First-principles data

We ran RPBE//rev-vdW-DF2 on the reaction Hf(CH3O)(MeCp)2(CH3)(g) + SiH3N(CH3)2(g) → HfSi(s) + 2 cyclo[C(CH2)CHCHCHCH](g) + CH3NCH2(g) + HCHO(g) + 3 H2(g) + CH4(g) (remark: this method missed its lab check, putting depositions too far uphill) and found that its electronic reaction energy is 5.18 eV, its reaction free energy with each gas at 1 bar (200 °C) is 0.64 eV, its reaction free energy with each gas at 1 bar (300 °C) is -0.16 eV and its reaction free energy with each gas at 1 bar (400 °C) is -0.96 eV.